| formula | symmetry | method | remark | result |
|---|---|---|---|---|
| LaCuAu4Al2 | R-3m | r²SCAN | - | states at the Fermi level per eV per atom of its element (La 5d) 0.63; states at the Fermi level per eV per atom of its element (La 4f) 0.076; states at the Fermi level per eV per atom of its element (Cu 3d) 0.089; states at the Fermi level per eV per atom of its element (Au 5d) 0.086; states at the Fermi level per eV per atom of its element (Al 3p) 0.42 |
| Sr2Cu2GaAlO7 | Ima2 | r²SCAN | - | electron mass (along c) 2.5 m_e; electron mass (along b) 2.9 m_e |
| KCdBe2F8 | C2/m | r²SCAN | - | electron density of states mass 13 m_e; effective density of conduction states at 300 K 1.2e+21 per cm³; hole mass 3.0 m_e; hole density of states mass 4.6 m_e; effective density of valence states at 300 K 2.5e+20 per cm³; distance to the next valence band of its spin 0.10 eV |
| Nd3Cu3Sb4 | I-43d | r²SCAN shifted to the HSE06 gap | 4f levels left out | refractive index at long wavelengths 4.67; electronic permittivity 21.8; refractive index at 589 nm 5.04; onset of direct absorption at 1 per μm 0.73 eV; calculated onset above band gap 0.27 eV; onset of direct absorption at 10 per μm 1.34 eV |
| Fr2NaSb | P63/mmc | r²SCAN+rVV10 | - | electron density of states mass 0.14 m_e; effective density of conduction states at 300 K 1.3e+18 per cm³; distance to the next conduction band 1.53 eV; hole mass 3.2 m_e; hole density of states mass 7.3 m_e; effective density of valence states at 300 K 5e+20 per cm³ |
| KNiIrCl6 | P312 | r²SCAN+U+rVV10 | - | electron mass (in the ab plane) 24 m_e; electron mass (along c) 11 m_e |
| PtTe5 | P2/m | r²SCAN+rVV10 | - | permittivity at 633 nm (ε1) -15; permittivity at 633 nm (ε2) 28 |
| Eu2GaI | P21/m | r²SCAN+rVV10 | - | sizes of spin moments (with spin-orbit coupling, Eu) 6.93 μB |
| MnTiSnO6 | P42nm | r²SCAN+U | - | electron density of states mass 1.2 m_e; effective density of conduction states at 300 K 3.4e+19 per cm³; distance to the next conduction band of its spin 0.13 eV; hole mass 1.7 m_e; hole density of states mass 1.7 m_e; effective density of valence states at 300 K 5.4e+19 per cm³ |
| Sc2Rh5CuB2 | P4/mbm | r²SCAN | - | volume 12.9 Å³/atom |
| SrCaPdZn | R3m | r²SCAN+rVV10 | - | resistivity times mean free path along worst axis 19.8 ×10⁻¹⁶ Ω m² |
| C20H26Cl6N6O4Pu | P-1 | r²SCAN+rVV10 | - | net magnetic moment 0.00 μB/atom |
| Zr2Ru5ZnB2 | P4/mbm | r²SCAN | - | volume 13.3 Å³/atom |
| SrAg3Al3 | P21/m | r²SCAN | - | interband ε2 (3 eV) 12; interband ε2 (5 eV) 3.5 |
| Mg4Rh7As6 | Im-3m | r²SCAN | - | absorption of a small sphere in water (400 to 700 nm) 14 μm²/μm³; absorption of a small sphere in water (700 to 1350 nm) 4.7 μm²/μm³ |
| U2OsC2 | I4/mmm | r²SCAN | - | sizes of spin moments (with spin-orbit coupling, U) 0.78 μB |
| TlPt3O4 | Fm-3m | r²SCAN | - | hydrostatic bulk modulus 180 GPa |
| Mn2CrSe3S | Cm | r²SCAN | - | field gradient Vzz (Cr) 1.03 ×10²¹ V/m²; field gradient's asymmetry (Cr) 0.48; quadrupole coupling size (Cr) 3.75 MHz; highest NQR line (Cr) 1.95 MHz; field gradient Vzz (S) 3.51 ×10²¹ V/m²; field gradient's asymmetry (S) 0.50 |
| CaIr2GeSi | I4mm | r²SCAN | - | resistivity times mean free path along worst axis 21.3 ×10⁻¹⁶ Ω m² |
| La5Al4 | C2/m | r²SCAN | - | elastic constant (C44) 36.0 GPa; elastic constant (C55) 21.5 GPa; elastic constant (C66) 32.1 GPa; elastic constant (C15) 19.7 GPa; elastic constant (C25) -0.7 GPa; elastic constant (C35) 13.4 GPa |
| Sr2Au4GaGe3 | P-4m2 | r²SCAN | - | plasma frequency 5.14 eV; rms Fermi velocity 7.36 ×10⁵ m/s; resistivity times mean free path 14.2 ×10⁻¹⁶ Ω m²; lowest plasma frequency 4.40 eV; highest plasma frequency 5.47 eV; resistivity times mean free path along best axis 12.6 ×10⁻¹⁶ Ω m² |
| BaZnPb | P63/mmc | r²SCAN | - | bulk modulus 34 GPa |
| C17H13N3O | P-1 | r²SCAN+rVV10 | - | mean Bader charge (C) 0.22 e; mean Bader charge (H) 0.11 e; mean Bader charge (O) -1.16 e; mean Bader charge (N) -1.30 e |
| Fr2CrVS4 | Fddd | r²SCAN+rVV10 | - | net magnetic moment 0.00 μB/atom |